Calculated properties

InGa2As3 (C2221), (110) surface, 5.5 Å film / r2SCAN meta-GGA / ionization energy: 4.69 eV
rhombohedral Cd2Zn3STe4(11-20) surface (R3m), 4.3 Å thick film / HSE06 hybrid DFT / ionization energy: 6.10 eV
trigonal sodium silver thallium selenide (NaAg2TlSe2) (P-3m1), (11-20) face, 4.5 Å thick film / WC / ionization energy: 4.31 eV
AgPS (Pnma), (100) surface, 11.8 Å film / r2SCAN+rVV10 / ionization energy: 4.68 eV
Pb3SnS2Se2 (P4/mmm), (110) surface, 6.0 Å film / DFT (PBEsol) / ionization energy: 4.33 eV
monoclinic strontium calcium oxide (Sr5CaO6) (C2/m), (010) face, 5.4 Å thick film / HSE06 hybrid DFT / ionization energy: 3.42 eV
Rb2TeO2F4 (C2/m), (110) surface, 5.2 Å film / r2SCAN meta-GGA / ionization energy: 5.73 eV
tetragonal palladium chromium oxide (PdCrO4) (I4_1md), (110) face, 4.5 Å thick film / HSE06 hybrid DFT (remark: doubtful: this k-mesh is coarse for a metal) / ionization energy: 7.92 eV
4H-GaSe, nanosheet, N = 2 layers / r2SCAN+rVV10 / ionization energy: 5.73 eV [expt.: GaSe (phase not stated): ionisation energy 5.4 eV]
monoclinic LaBrI2(001) surface (P2_1/m), 15.0 Å thick film / r2SCAN meta-GGA / ionization energy: 6.83 eV
PbHfO3 (R-3), (11-20) surface, 11.3 Å film / rev-vdW-DF2 / ionization energy: 6.10 eV
orthorhombic ordered ZnSe0.4Te0.6(100) surface (Imm2), 4.2 Å thick film / DFT (PBEsol) / ionization energy: 5.54 eV
monoclinic ordered AlP0.8Sb0.2(010) surface (Cm), 7.9 Å thick film / HSE12s / ionization energy: 6.00 eV
orthorhombic rubidium gold selenide (RbAuSe) (Cmcm), (100) face, 13.5 Å thick film / r2SCAN+D3(BJ)+SOC / ionization energy: 4.46 eV
RbGeO6I (P312), (11-20) surface, 10.1 Å film / r2SCAN+D3(BJ) / ionization energy: 6.60 eV
tetragonal zirconium tin oxide (ZrSnO4) (I-4m2), (100) face, 7.9 Å thick film / DFT-LDA / ionization energy: 7.09 eV
tetragonal Al2SiTe(110) surface (I-42d), 14.7 Å thick film / optB88-vdW / ionization energy: 5.02 eV
monoclinic bismuth indium selenide (BiIn3Se6) (P2_1/m), (010) face, 4.1 Å thick film / r2SCAN meta-GGA / ionization energy: 5.82 eV
tetragonal RaAgSF(100) surface (P4/nmm), 4.3 Å thick film / r2SCAN meta-GGA / ionization energy: 4.01 eV
AlPSe3 (R3), sheet, 4 layers / rVV10 (remark: doubtful) / ionization energy: 4.43 eV
hexagonal YSeF(10-10) surface (P6_3/mmc), 10.5 Å thick film / HSE06 hybrid DFT / ionization energy: 6.87 eV
trigonal CsScGeBr6(11-20) surface (P312), 10.5 Å thick film / SG4 / ionization energy: 6.08 eV
BaLaFeO4 (I4mm), (100) surface, 9.4 Å film / HSE06 hybrid DFT / ionization energy: 3.46 eV
2H-CdI2, nanosheet, thickness 1 layer / r2SCAN meta-GGA / ionization energy: 6.63 eV
monoclinic Cs2HfCl4Br2(100) surface (C2/m), 12.7 Å thick film / r2SCAN+SOC / ionization energy: 6.36 eV
SrHOCl (P63mc), (11-20) surface, 6.2 Å film / r2SCAN meta-GGA / ionization energy: 5.90 eV
CuC4N2H4Cl2, Cd substituting for Cu in a sheet, 1 in 4 / r2SCAN+D3(BJ)-ATM / ionization energy: 5.89 eV
rhombohedral YAlCO(11-20) surface (R-3m), 6.9 Å thick film / HSE06 hybrid DFT / ionization energy: 3.81 eV
monoclinic yttrium scandium gallium nitride (Y2ScGaN4) (C2/m), (010) face, 6.5 Å thick film / DFT (PBEsol) / ionization energy: 3.35 eV
orthorhombic potassium gold cobalt oxide (K2AuCoO4) (Amm2), (010) face, 4.4 Å thick film / r2SCAN meta-GGA / ionization energy: 3.06 eV
triclinic Pb2Sn2S3Te(100) surface (P-1), 6.9 Å thick film / r2SCAN meta-GGA (remark: doubtful: the cells may differ in a second way, such as a distortion that only some of them made, so their differences needn't come from the stated change) / ionization energy: 4.84 eV
Cu2CdGeSTe3 (Cm), (010) surface, 8.4 Å film / r2SCAN meta-GGA / ionization energy: 5.16 eV